Computed values

| Crystal | Symmetry | Case | Functional | Result | expt. |
|---|---|---|---|---|---|
| BiSbAs2 | Pm, #6 | neutral Bi_Sb, cell size N_atoms = 32 | r²SCAN | average outward breathing displacement of the defect's nearest neighbours 0.076 angstrom; maximum host-atom displacement 0.077 angstrom | - |
| cadmium sulfide CdS | R3m, #160 | (11-20) surface plane, 4.1 Å thin film | DFT-LDA | E_vac − E_CBM 4.13 eV | CdS (P63mc): electron affinity = 4.5 eV (n-type) |